Computed values

Y3MgPd2CuAl2 (space group Amm2, orthorhombic)
functional: DFT-r2SCAN
reflectance (λ = 450 nm): 52 %
reflectance (λ = 550 nm): 56 %
reflectance (λ = 633 nm): 55 %
reflectance (λ = 650 nm): 55 %